Calculated properties

| formula | case | theory | remark | result |
|---|---|---|---|---|
| indium zinc oxide (amorphous, 5 In per 1 Zn) | O atom (bonded to 2 In and 2 Zn; 3.99 Å from the defect) at an O vacancy (charge +2; the missing O was bonded to 3 In and 1 Zn; nearest metals Zn at 2.1 Å, In at 2.4 Å, In at 2.5 Å, In at 2.6 Å and In at 3.1 Å) | DFT-r2SCAN | such values missed their lab check; a learned potential made the glass | oxygen-17 quadrupolar coupling C_Q 1.34 MHz; quadrupolar asymmetry 0.86 |
| a-InGaZnO (In:Ga:Zn = 2:3:1) | O atom (bonded to 1 In and 2 Ga; 3.34 Å from the defect) at interstitial H (charge -1; as a hydroxyl; nearest metals In at 2.3 Å, Ga at 2.5 Å, Ga at 2.6 Å, Ga at 2.7 Å and Zn at 3.0 Å) | LAK on r2SCAN geometries | such values missed their lab check; a learned potential made the glass; metals trap two of the electrons, and in HSE06 such forms are almost never as stable as charge +1; includes a lasting rearrangement of the glass | oxygen-17 quadrupolar coupling C_Q 4.53 MHz |
| amorphous In2O3 (a-In2O3) | O atom (bonded to 3 In; 3.19 Å from the defect) at interstitial H (charge -1; as H on metal; nearest metals In at 1.7 Å, In at 3.1 Å, In at 3.1 Å, In at 3.2 Å and In at 3.5 Å) | LAK on r2SCAN geometries | such values missed their lab check; a learned potential made the glass; usually not the lowest form at this charge; includes a lasting rearrangement of the glass | oxygen-17 quadrupolar coupling C_Q 3.62 MHz |
| amorphous In-Ga-Zn oxide (In:Ga:Zn = 10:1:1) | O atom (bonded to 3 In; 2.80 Å from the defect) at an O vacancy holding one H (charge -1; as H on metal; the missing O was bonded to 4 In; nearest metals In at 2.0 Å, In at 2.4 Å, Zn at 2.6 Å, In at 2.8 Å and In at 2.8 Å) | HSE06 on r2SCAN geometries | such values missed their lab check; a learned potential made the glass; it may ionize in a larger cell; metals trap two of the electrons, and in HSE06 such forms are almost never as stable as charge +1; includes a lasting rearrangement of the glass | oxygen-17 quadrupolar coupling C_Q 3.99 MHz |
| amorphous InGaZnO4 (a-InGaZnO4) | O atom (bonded to 2 In and 2 Zn; 2.74 Å from the defect) at an O vacancy holding one H (charge -1; as H on metal; the missing O was bonded to 3 In and 1 Zn; nearest metals In at 1.7 Å, Zn at 1.7 Å, In at 2.1 Å, In at 2.5 Å and Ga at 3.6 Å) | LAK on r2SCAN geometries | such values missed their lab check; a learned potential made the glass; it may ionize in a larger cell; metals trap two of the electrons, and in HSE06 such forms are almost never as stable as charge +1 | oxygen-17 quadrupolar coupling C_Q 3.22 MHz |
| indium gallium oxide (amorphous, 3 In per 1 Ga) | O atom (bonded to 4 In at 2.15 to 2.28 Å), quenched, defect-free, sample ID 6 | DFT-r2SCAN | such values missed their lab check; a learned potential made the glass | oxygen-17 quadrupolar coupling C_Q 2.98 MHz; quadrupolar asymmetry 0.48 |
| amorphous In-Ga oxide (In:Ga = 1:1) | O atom (bonded to 2 In and 1 Ga; 3.62 Å from the defect) at an O vacancy holding one H (charge -1; as H on metal; the missing O was bonded to 2 In and 1 Ga; nearest metals Ga at 1.5 Å, In at 1.8 Å, In at 2.3 Å, Ga at 3.0 Å and Ga at 3.3 Å) | LAK on r2SCAN geometries | such values missed their lab check; a learned potential made the glass; it may ionize in a larger cell; metals trap two of the electrons, and in HSE06 such forms are almost never as stable as charge +1 | oxygen-17 quadrupolar coupling C_Q 3.78 MHz |
| indium zinc oxide (amorphous, 1 In per 2 Zn) | O atom (bonded to 1 In and 4 Zn; to 1 In and 3 Zn without the defect; 3.07 Å from the defect) at an O vacancy (charge 0; the missing O was bonded to 2 In and 2 Zn; nearest metals Zn at 1.5 Å, Zn at 1.6 Å, In at 2.3 Å, In at 2.6 Å and Zn at 2.9 Å) | HSE06 on r2SCAN geometries | such values missed their lab check; a learned potential made the glass | oxygen-17 quadrupolar coupling C_Q -1.19 MHz |
| amorphous In-Ga-Zn oxide (In:Ga:Zn = 5:1:6) | O atom (bonded to 2 In and 2 Zn at 2.01 to 2.16 Å), defect-free, quenched sample 7 | DFT-r2SCAN | such values missed their lab check; a learned potential made the glass | oxygen-17 quadrupolar coupling C_Q -2.06 MHz; quadrupolar asymmetry 0.51 |
| a-InGaZnO (In:Ga:Zn = 3:1:1) | O atom (bonded to 3 In; 3.35 Å from the defect) at interstitial H (charge -1; as H on metal; nearest metals In at 1.9 Å, In at 2.0 Å, Zn at 2.7 Å, Ga at 2.9 Å and In at 3.4 Å) | HSE06 on r2SCAN geometries | such values missed their lab check; a learned potential made the glass; usually not the lowest form at this charge | oxygen-17 quadrupolar coupling C_Q 4.24 MHz |
| indium gallium oxide (amorphous, 1 In per 5 Ga) | O atom (bonded to 3 Ga at 1.86 to 1.91 Å) (the lower in coupling of 2 such), quenched, defect-free, sample ID 8 | DFT-r2SCAN | such values missed their lab check; a learned potential made the glass | oxygen-17 quadrupolar coupling C_Q 5.13 MHz; quadrupolar asymmetry 0.06 |
| amorphous In-Zn oxide (In:Zn = 1:3) | O atom (bonded to 1 In and 3 Zn; 2.97 Å from the defect) at an O vacancy with one H 4.1 Å away (charge -1; as H on metal; the missing O was bonded to 1 In and 3 Zn; the metals nearest to the vacant site are In at 1.4 Å, Zn at 1.8 Å, Zn at 2.1 Å, Zn at 2.7 Å and Zn at 3.3 Å) | LAK on r2SCAN geometries | such values missed their lab check; a learned potential made the glass; it may ionize in a larger cell; metals trap two of the electrons, and in HSE06 such forms are almost never as stable as charge +1 | oxygen-17 quadrupolar coupling C_Q 2.62 MHz |
| gallium zinc oxide (amorphous, 1 Ga per 2 Zn) | O atom (bonded to 1 Ga and 3 Zn; 2.62 Å from the defect) at an O vacancy holding one H (charge -1; as H on metal; the missing O was bonded to 1 Ga and 2 Zn; nearest metals Zn at 1.5 Å, Ga at 1.6 Å, Zn at 1.9 Å, Ga at 3.2 Å and Zn at 3.2 Å) | HSE06 on r2SCAN geometries | such values missed their lab check; a learned potential made the glass; metals trap two of the electrons, and in HSE06 such forms are almost never as stable as charge +1 | oxygen-17 quadrupolar coupling C_Q -2.21 MHz |
| amorphous In-Ga-Zn oxide (In:Ga:Zn = 3:1:2) | O atom (of a hydroxyl; neighbours Ga at 1.89 Å (which has 5 O), In at 2.27 Å (5 O); H at 0.973 Å; 0.97 Å from the defect) at interstitial H (charge -1; as a hydroxyl; nearest metals Ga at 2.4 Å, Ga at 2.5 Å, In at 2.6 Å, In at 2.7 Å and Zn at 3.2 Å) | HSE06 on r2SCAN geometries | such values missed their lab check; a learned potential made the glass; it may ionize in a larger cell; metals trap two of the electrons, and in HSE06 such forms are almost never as stable as charge +1 | oxygen-17 quadrupolar coupling C_Q 7.13 MHz; quadrupolar asymmetry 0.69 |
| a-InGaZnO (In:Ga:Zn = 2:1:3) | O atom (of a hydroxyl; neighbours Zn at 2.01 Å (which has 5 O), Zn at 2.01 Å (4 O), Zn at 2.02 Å (4 O); H at 0.971 Å; 0.97 Å from the defect) at interstitial H (charge +1; as a hydroxyl; nearest metals Zn at 2.2 Å, Zn at 2.4 Å, Zn at 2.4 Å, Zn at 2.5 Å and Zn at 3.2 Å) | HSE06 on r2SCAN geometries | such values missed their lab check; a learned potential made the glass; includes a lasting rearrangement of the glass | oxygen-17 quadrupolar coupling C_Q -5.46 MHz; quadrupolar asymmetry 0.24 |
| amorphous Ga-Zn oxide (Ga:Zn = 1:5) | O atom (bonded to 1 Ga and 3 Zn at 1.89 to 2.25 Å), defect-free, quenched sample 3 | DFT-r2SCAN | such values missed their lab check; a learned potential made the glass; the sign means little, as η is near 1 | oxygen-17 quadrupolar coupling C_Q -2.80 MHz; quadrupolar asymmetry 0.93 |